Computed values

1. orthorhombic Al5LiIr6 in Cmmm, no. 65: DFT (r2SCAN) volume 13 Å³/atom
2. cubic antiperovskite Ca3GeO in Pm-3m, at 2 GPa: LAK onset of strong absorption (10 per μm) 1.164 eV, reflectance at 589 nm 33.15 %, refractive index at 589 nm 3.220, extinction coefficient at 589 nm 1.207, refractive index at 193 nm 1.142, extinction coefficient at 193 nm 1.506
3. tetragonal Co2CaAs2 in I4/mmm, no. 139: r2SCAN+rVV10 formation energy -0.6 eV/atom
4. monoclinic BiLuO4 in P2_1/c, no. 14, -1% uniaxial strain along [001]: hybrid DFT (HSE06) computed smallest direct gap 2.446 eV
5. orthorhombic Al3Au3Zr2Sc in Amm2, no. 38, +2% biaxial strain in the (001) plane, other dimensions held: DFT (r2SCAN) density of states within about 0.2 eV of the Fermi level 0.402 states/eV per atom, energy relative to the unstrained cell 13.57 meV/atom, mean in-plane stress, positive in tension 5.542 GPa
6. tetragonal Sn5Co4Fe in P4/mmm, no. 123: DFT (LDA) (remark: doubtful: it includes the strain energy of another functional's geometry) formation energy 0.2 eV/atom
7. orthorhombic Zn3HgBeS5 in Imm2, no. 44: PET-OMAD-S (machine-learned potential) shear modulus (Hill average) 31.98 GPa, Young's modulus (Hill average) 84.07 GPa, Poisson's ratio (Hill average) 0.314, longitudinal speed of sound in a polycrystal 4.912 km/s, transverse speed of sound in a polycrystal 2.556 km/s, elastic Debye temperature 318.0 K
8. orthorhombic HgLi2SiS2Se2 in Fmm2, no. 42: DFT (LDA) shear modulus (Hill average) 17.17 GPa, Young's modulus (Hill average) 45.72 GPa, Poisson's ratio (Hill average) 0.331, longitudinal speed of sound in a polycrystal 3.843 km/s, transverse speed of sound in a polycrystal 1.931 km/s